DFT results

tetragonal Sc2BiO2 (I4/mmm), (1 0 1) surface plane, t_film = 7.0 Å by PBEsol (remark: doubtful) -> density of states within about 0.2 eV of the Fermi energy 0.204 states/eV per atom
tetragonal Ti3MnPd4 (P4/mmm) by vdW-DF3-opt1 -> density of states within about 0.2 eV of the Fermi energy 0.639 states/eV per atom
tetragonal Zr3Pd5 (P4/mmm) by PBEsol -> density of states within about 0.2 eV of the Fermi energy 0.541 states/eV per atom, isotropic shear modulus μ (Hill approximation) 55.54 GPa, E_Hill 150.0 GPa, C11 213.9 GPa, C12 161.2 GPa, C13 117.4 GPa
tetragonal YRuZn2 (I4/mmm), (1 0 0) surface plane, t_film = 8.0 Å by PBEsol -> density of states within about 0.2 eV of the Fermi energy 0.700 states/eV per atom
hexagonal Ca3CuIn3Si2 (P-62m), (10-10) surface plane, t_film = 12.5 Å by r²SCAN -> density of states within about 0.2 eV of the Fermi energy 0.302 states/eV per atom
Ag6Cu (R-3m) by BEEF-vdW -> density of states within about 0.2 eV of the Fermi energy 0.268 states/eV per atom
tetragonal ScRu4Sn6 (I-42m), (0 0 1) surface plane, t_film = 14.6 Å by optB86b-vdW -> density of states within about 0.2 eV of the Fermi energy 0.526 states/eV per atom
rhombohedral Nb4VSn2 (R-3m) by HSE06 -> density of states within about 0.2 eV of the Fermi energy 0.425 states/eV per atom, spin polarisation in the vicinity of the Fermi level 36.78 %, largest on-site spin moment 1.992 μ_B
tetragonal WPd4 (I4/m) by r2SCAN+SOC -> density of states within about 0.2 eV of the Fermi energy 0.696 states/eV per atom
Mg4PdAu2, (0001) film, about 15 Å thick (on the ordered crystal's own axes), with Cd for the outermost Mg by HSE06 -> density of states within about 0.2 eV of the Fermi energy 0.288 states/eV per atom
YNi4Sn6 (I-42m), (001) surface, 9.3 Å film by PBEsol -> density of states within about 0.2 eV of the Fermi energy 0.575 states/eV per atom
tetragonal CsCuF3 (I4/mcm) by rev-vdW-DF2 -> density of states within about 0.2 eV of the Fermi energy 0.193 states/eV per atom
Zr3ZnN (Cmcm), (110) surface, 9.5 Å film by PBEsol -> density of states within about 0.2 eV of the Fermi energy 0.967 states/eV per atom
AuAgIn, (001)-cut slab, thickness: approx. 9 Å by r²SCAN -> density of states within about 0.2 eV of the Fermi energy 0.277 states/eV per atom
SrFeRhAs2 (I-4m2), (100) surface, 4.0 Å film by HSE06 (remark: doubtful) -> density of states within about 0.2 eV of the Fermi energy 0.206 states/eV per atom, spin polarisation in the vicinity of the Fermi level -4.79 %
monoclinic Pt2Pd2Ni5 (C2/m) by r²SCAN -> density of states within about 0.2 eV of the Fermi energy 1.100 states/eV per atom, spin polarisation in the vicinity of the Fermi level -73.25 %, largest on-site spin moment 0.964 μ_B